First-principles data

NaCu2F6 (Imma) was studied in r2SCAN, where its ΔE_f equals -2.02 eV per atom.